Simulation summary

wurtzite GaN (P63mc), In on Ga's site next to Zn on Ga's site, charge 0, spin 1/2, about Cs symmetry, nucleus: Ga with 4 N at 1.91 to 1.95 Å, 3.8 Å from the atom with the most spin, mean of 2 alike; r2SCAN on HSE06 geometries; quadrupole coupling eQVzz/h of ⁶⁹Ga -8.05 MHz; net spin on the atom (in its Voronoi cell) -0.002 electrons
monoclinic gallium oxide, germanium-on-gallium substitution next to a calcium-on-gallium substitution, charge +1, spin 1/2, on the Ga site with 4 O at a mean 1.84 Å and the Ga site with 6 O at a mean 2.00 Å, about C1 symmetry, nucleus: Ga with 6 O at 1.93 to 2.07 Å, 2.07 Å from the atom with the most spin; r2SCAN on HSE06 geometries; quadrupole coupling eQVzz/h of ⁶⁹Ga 12.5 MHz; net spin on the atom (in its Voronoi cell) -0.006 electrons